formula  space group  theory  remark  result
dipotassium diselenide  P-62m  r2SCAN with spin–orbit coupling  The undoped crystal's own electrons and holes change the coefficient by 10 μV/K or more up to 10¹⁹ per cm³ at 900 K, and the second set's often at heavier doping and lower temperature too. Those values, of which some even have their sign reversed, hang on the gap, and on giving electrons and holes the same relaxation time. r2SCAN usually makes a gap too narrow. HSE06 gives these bands a gap of 1.54 eV  undoped Seebeck coefficient (600 K) -616 μV/K; undoped Seebeck coefficient (900 K) -484 μV/K
half-Heusler FeTeZr  -  HSE06 with spin–orbit coupling  -  undoped Seebeck coefficient (900 K) 87 μV/K
YCuHfS4  Imma  r2SCAN with spin–orbit coupling  The undoped crystal's own electrons and holes change the coefficient by 10 μV/K or more up to 10¹⁹ per cm³ at 600 K and up to 10²⁰ at 900 K, and the second set's often at heavier doping and lower temperature too. Those values, of which some even have their sign reversed, hang on the gap, and on giving electrons and holes the same relaxation time. r2SCAN usually makes a gap too narrow. HSE06 gives these bands a gap of 0.99 eV  undoped Seebeck coefficient (c, 300 K) -242 μV/K; undoped Seebeck coefficient (c, 600 K) -109 μV/K; undoped Seebeck coefficient (c, 900 K) -61 μV/K
Rb2Se3  Cmc21  HSE06 with spin–orbit coupling  -  undoped Seebeck coefficient (900 K) -797 μV/K
IrNdSi3  I4mm  r2SCAN with spin–orbit coupling  The undoped crystal's own electrons and holes change the coefficient by 10 μV/K or more up to 10²¹ per cm³ at 300 K, up to 10²¹ at 600 K and up to 10²¹ at 900 K, and the second set's often at heavier doping and lower temperature too. Those values hang on the overlap, and on giving electrons and holes the same relaxation time. In the DFT code and without spin-orbit coupling, HSE06 gives these bands no gap  undoped Seebeck coefficient (300 K) 2 μV/K; undoped Seebeck coefficient (600 K) 4 μV/K; undoped Seebeck coefficient (900 K) 5 μV/K
LaMoN3  R3c  HSE06 with spin–orbit coupling  -  undoped Seebeck coefficient (a, 900 K) -198 μV/K; undoped Seebeck coefficient (c, 900 K) -239 μV/K
cubic K2O3Sn2  -  HSE06 with spin–orbit coupling  -  undoped Seebeck coefficient (900 K) 526 μV/K
LaInSe2  Amm2  r2SCAN with spin–orbit coupling  The undoped crystal's own electrons and holes change the coefficient by 10 μV/K or more up to 10¹⁸ per cm³ at 300 K, up to 10¹⁹ at 600 K and up to 10²⁰ at 900 K, and the second set's often at heavier doping and lower temperature too. Those values hang on the gap, and on giving electrons and holes the same relaxation time. r2SCAN usually makes a gap too narrow. HSE06 gives these bands a gap of 0.32 eV  undoped Seebeck coefficient (a, 300 K) 114 μV/K; undoped Seebeck coefficient (a, 600 K) 77 μV/K; undoped Seebeck coefficient (a, 900 K) 65 μV/K; undoped Seebeck coefficient (b, 300 K) -47 μV/K; undoped Seebeck coefficient (b, 600 K) 1 μV/K; undoped Seebeck coefficient (b, 900 K) 31 μV/K